Computed values

compound & system & theory & remark & result \\
\hline
amorphous mixed oxide of indium, gallium and zinc in the atomic proportions 1:1:2 & nearest metal to an H on metal at an O vacancy holding two H (charge +2) & r²SCAN ΔSCF & not checked against measurements; a learned potential made the glass; without the cell's charged background, about 0.2 eV higher per unit of positive charge; some sites include a lasting rearrangement of the glass & core-level Zn 2p binding-energy shift (relative to its element's mean in the defect-free film, mean over 6 sites where that is Zn) 0.41 eV; core-level Zn 2p binding-energy shift (relative to its element's mean in the defect-free film, lowest of 6 sites where that is Zn) 0.01 eV; core-level Zn 2p binding-energy shift (relative to its element's mean in the defect-free film, highest of 6 sites where that is Zn) 0.59 eV \\
amorphous mixed oxide of indium, gallium and zinc in the atomic proportions 5:1:6 & metal with a share of the trapped electrons at interstitial H (charge -1; with two electrons trapped on metals) & LAK ΔSCF on r²SCAN geometries & not checked against measurements; a learned potential made the glass; without the cell's charged background, about 0.2 eV higher per unit of positive charge; most sites may ionize in a larger cell; some sites aren't minima in HSE06; most sites include a lasting rearrangement of the glass; most sites are probably less stable than at charge +1 & core-level Zn 2p binding-energy shift (relative to its element's mean in the defect-free film, mean over 12 sites where that is Zn) -0.19 eV; core-level Zn 2p binding-energy shift (relative to its element's mean in the defect-free film, lowest of 12 sites where that is Zn) -0.64 eV; core-level Zn 2p binding-energy shift (relative to its element's mean in the defect-free film, highest of 12 sites where that is Zn) 0.31 eV \\
amorphous mixed oxide of indium, gallium and zinc in the atomic proportions 3:1:1 & Zn atom (neighbours O at 1.92, 1.96, 2.06, 2.23 and 2.23 Å; nearest metal Ga at 2.92 Å), defect-free, quenched sample 7 & HSE06 ΔSCF on r²SCAN geometries & not checked against measurements; a learned potential made the glass & core-level Zn 2p binding-energy shift (relative to its element's mean in the defect-free film) 0.33 eV \\
non-crystalline Ga-Zn oxide of metal composition Ga:Zn = 1:1 & Zn atom (neighbours O at 1.97, 2.00 and 2.06 Å; H at 1.58 Å; nearest metal Zn at 2.78 Å; 1.58 Å from the defect) at an O vacancy holding one H (charge +1; as H on metal; the missing O was bonded to 1 Ga and 2 Zn; nearest metals Zn at 1.6 Å, Zn at 1.9 Å, Ga at 2.8 Å, Ga at 3.2 Å and Ga at 3.4 Å) & HSE06 ΔSCF on r²SCAN geometries & not checked against measurements; a learned potential made the glass; includes a lasting rearrangement of the glass; without the cell's charged background, about 0.2 eV higher per unit of positive charge & core-level Zn 2p binding-energy shift (relative to its element's mean in the defect-free film) 0.37 eV \\
a-Al$_2$O$_3$ on a-In$_3$GaZn$_2$O$_8$ & Zn atom (bonded to 4 O at 1.88 to 2.02 Å; 1.5 Å from the defect's centre; 2.3 Å into the amorphous In3GaZn2O8 from the interface) at an In vacancy with added H (charge -2; 2.3 Å into the amorphous In3GaZn2O8 from the interface) in a stack & r²SCAN ΔSCF on HSE06 geometries & atoms' shifts narrowly missed their lab check; one small model of the interface; includes a wider rearrangement of the stack; atoms move off their sites & core-level Zn 2p binding-energy shift (relative to the mean line inside the amorphous In3GaZn2O8 without the defect) -0.49 eV \\
a-HfO$_2$ on a-In$_3$GaZn$_2$O$_8$ & Zn atom (bonded to 3 O at 1.90 to 2.04 Å and 1 N at 2.01 Å; bonded to the added N; 1.3 Å into the amorphous In3GaZn2O8 from the interface) at an O vacancy with added NH (charge +2; 0.4 Å into the amorphous In3GaZn2O8 from the interface) in a stack & PBEsol ΔSCF on HSE06 geometries & atoms' shifts narrowly missed their lab check; one small model of the interface; includes a wider rearrangement of the stack; the passivant doesn't stay bonded at the defect; a lower structure may be missing & core-level Zn 2p binding-energy shift (relative to the same atom without the defect) 0.22 eV; initial-state part of the Zn 2p shift (relative to the same atom without the defect) 0.41 eV; final-state (screening) part of the Zn 2p shift (relative to the same atom without the defect) -0.19 eV \\
amorphous In-Zn oxide (In:Zn = 1:1) & Zn atom (neighbours O at 1.87, 1.95 and 2.12 Å; H at 1.71 Å; nearest metal In at 2.88 Å; 1.71 Å from the defect) at an O vacancy holding one H (charge +1; as H on metal; the missing O was bonded to 2 In and 2 Zn; nearest metals Zn at 1.9 Å, In at 2.1 Å, In at 2.2 Å, Zn at 2.3 Å and Zn at 3.0 Å) & r²SCAN ΔSCF & not checked against measurements; a learned potential made the glass; without the cell's charged background, about 0.2 eV higher per unit of positive charge & core-level Zn 2p binding-energy shift (relative to its element's mean in the defect-free film) 0.41 eV \\
amorphous Ga-Zn oxide (Ga:Zn = 5:1) & Zn atom (neighbours O at 1.92, 1.95, 1.98 and 2.04 Å; nearest metal Ga at 2.90 Å), defect-free, quenched sample 7 & r²SCAN ΔSCF & not checked against measurements; a learned potential made the glass & core-level Zn 2p binding-energy shift (relative to its element's mean in the defect-free film) 0.13 eV \\